Calculated properties

With r²SCAN+rVV10, we obtain for 3-layer MoS2 with AbA BcB AbA stacking (stacking notation starts at the bottom, capitals mark anions) (remark: not checked against measurements) an interlayer binding energy (per interface) of 21.90 meV/Å².
With optB86b-vdW, we obtain for a parallel-oriented vdW heterobilayer of SnS2 on GaS whose stacking order changes from AbbA BcA to AbbA CaB by in-plane translation (stacking listed bottom to top, anions in uppercase, layers strained to a common in-plane lattice constant) (remark: not checked against measurements; sensitive to the choice of valence shells) an interlayer binding energy (in AbbA BcA stacking) of 19.39 meV/Å², a sliding barrier (out of AbbA BcA stacking) of 15.77 meV per unit cell, a sliding barrier per area (out of AbbA BcA stacking) of 1.384 meV/Å², a sliding barrier (out of AbbA CaB stacking) of 12.73 meV per unit cell and a peak interlayer shear stress (out of AbbA BcA stacking) of 313 MPa.